First-principles data

Calculations on the encounter complex in the gas-phase protolytic reaction of MoClF3 with HF yielding MoF4 and HCl (triplet) with ωB97X-D3(BJ) yield a H–Cl distance (bond formed in the reaction) of 2.45 Å and a bond order (Mayer) of the H–Cl bond formed on going from reactants to products of 0.05.
With ωB97X-D3(BJ), we obtain for the gas-phase TS for protolytic formation of Nb(CH3O)2Cl3 from Nb(CH3O)Cl4 and CH3OH with release of HCl (singlet path) an interatomic distance R(H-Cl) of the incipient bond of 1.41 Å and a MBO(H···Cl) for the bond being formed of 0.70.